Calculated properties

Q: What does LDA give for BaNCSCl (P21/m)?
A: The E_f is -1.3 eV atom⁻¹.

Q: What does PBEsol give for Li2TaNbO6 (No. 148)?
A: The E_f is -2.7 eV atom⁻¹.

Q: What does PET-MAD-S 1.6 (machine-learned potential) give for LaPt2GeSi (No. 129)?
A: The E_f is -1.1 eV atom⁻¹.

Q: What does PBE+D3(BJ) give for InAl4GaN6 (No. 8) (remark: doubtful: it includes the strain energy of another functional's geometry)?
A: The E_f is -1.0 eV atom⁻¹.

Task: estimate the PBE result for Ag3HgLi12 (No. 221).
Answer: E_f -0.2 eV atom⁻¹

Q: What does PBEsol give for Cu3Al2InO6 (No. 12)?
A: The E_f is -1.8 eV atom⁻¹.

Task: estimate the PBE result for Ni2RuAl3 (No. 164).
Answer: E_f -0.7 eV atom⁻¹

Q: What does PET-OMat-S (machine-learned potential) give for ordered Mg0.5Zn0.5 (No. 38) (remark: doubtful: it relaxed to a cell whose proportions differ from the given one's by over 8%)?
A: The E_f is 0.0 eV atom⁻¹.
Experiment gives MgZn (phase not stated) a formation enthalpy of -17.6 kJ/mol.

Q: What does PET-OMAD-S+D3(BJ) (machine-learned potential) give for an atomically thin sheet of ordered Hf0.5Zr0.5S2 (No. 10) (layer number N = 1)?
A: The E_f is -1.6 eV atom⁻¹.

Task: estimate the SevenNet-0 (machine-learned potential) result for ordered W0.5Mo0.5 (No. 10).
Answer: E_f 0.0 eV atom⁻¹

Task: estimate the LDA result for an atomically thin sheet of nickel(II) chromate (No. 12) (layer number N = 1).
Answer: E_f -1.5 eV atom⁻¹

Task: estimate the PET-OMat-S+D3(BJ) (machine-learned potential) result for Bi4Sb4S6Te3Se3 (Pm).
Answer: E_f -0.3 eV atom⁻¹

Task: estimate the PBE+D3 result for CdPO3 (No. 146).
Answer: E_f -1.5 eV atom⁻¹

Q: What does PBE give for InSc2GaAl2N6 (No. 8)?
A: The E_f is -1.0 eV atom⁻¹.

Task: estimate the LDA result for Fe2CoCu (No. 47).
Answer: E_f 0.1 eV atom⁻¹

Task: estimate the rev-vdW-DF2 result for an atomically thin sheet of YVS6 (No. 6) (layer number N = 1).
Answer: E_f -1.0 eV atom⁻¹